When the reaction Mo((CH3)3CN)2(CH3NCH2)(N(CH3)2)* → Mo((CH3)3CN)2(N(CH3)2)* + CH3NCH2* on Mo/Si-terminated tetragonal MoSi2(110) is calculated with harmonic transition-state theory on optB88-vdW//rev-vdW-DF2 (remark: the same calculation in rev-vdW-DF2 missed its lab check on barriers; the barrier may be too low, as DFT didn't follow the whole path), the log10 of the forward rate constant in s⁻¹ (200 °C) is 9.2, the log10 of the forward rate constant in s⁻¹ (300 °C) is 9.9, the log10 of the forward rate constant in s⁻¹ (400 °C) is 10.4 and the log10 of the backward rate constant in s⁻¹ (300 °C, per site at unit coverages) is -2.4.
We ran harmonic transition-state theory on rev-vdW-DF2 on the surface step RhCl3* + Si* → RhCl2* + SiCl* on an Rh(111) slab carrying 9.9 preadsorbed Si atoms per nm² (lateral cell area: 1.01 nm²) (remark: this method missed its lab check on clean surfaces' barriers; a bond is so stretched that an adsorbate may be little more than its pieces; it may split as it lands; may be too fast, as any rise to the separated fragments isn't counted) and found that its log10 of the forward rate constant in s⁻¹ (200 °C, per site at unit coverages) is 6.6, its log10 of the forward rate constant in s⁻¹ (300 °C, per site at unit coverages) is 7.6 and its log10 of the forward rate constant in s⁻¹ (400 °C, per site at unit coverages) is 8.3.
When NH3(ad) → NH2(ad) + H(ad) on EtCp/Ir(211) (EtCp precoverage 1.6 × 10¹⁴ cm⁻²) (lateral cell area: 1.82 nm²) is calculated with harmonic transition-state theory on r2SCAN+rVV10//rev-vdW-DF2 (remark: the same calculation in rev-vdW-DF2 missed its lab check on clean surfaces' barriers), the log10 of the forward rate constant in s⁻¹ (200 °C) is 4.9, the log10 of the forward rate constant in s⁻¹ (300 °C) is 6.3, the log10 of the forward rate constant in s⁻¹ (400 °C) is 7.3 and the log10 of the backward rate constant in s⁻¹ (300 °C, per site at unit coverages) is -1.5.
We ran harmonic transition-state theory on RPBE//rev-vdW-DF2 on CH2CCH* dissociation into CH2* and CHC* on the Hf/N-terminated HfN(100) surface and found that its log10 of the forward rate constant in s⁻¹ (200 °C) is -1.5, its log10 of the forward rate constant in s⁻¹ (300 °C) is 1.0, its log10 of the forward rate constant in s⁻¹ (400 °C) is 2.7 and its log10 of the backward rate constant in s⁻¹ (300 °C, per site at unit coverages) is 8.2.